RhSi (Pnma, No. 62), Au dissolved, rich limits set by the pure elements or spontaneous vacancies, ignoring other compounds by RPBE on r2SCAN geometries (remark: the same calculation in r2SCAN missed its lab check; this route is in doubt) -> Rh-rich equilibrium activation enthalpy of diffusion via V_Rh, with its most stable site as the zero of energy 5.33 eV, activation energy for Rh-vacancy-mediated diffusion at equilibrium under Si-rich conditions, referenced to the most stable site 3.61 eV
RhAl (Pm3̄m, No. 221), Bi dissolved, rich limits set by the pure elements or spontaneous vacancies, ignoring other compounds by PBEsol on r2SCAN geometries (remark: the same calculation in r2SCAN missed its lab check; may not be converged with the cell's size; this route is in doubt) -> Rh-rich equilibrium activation enthalpy of diffusion via V_Rh, with its most stable site as the zero of energy 8.54 eV, activation energy for Rh-vacancy-mediated diffusion at equilibrium under Al-rich conditions, referenced to the most stable site 2.98 eV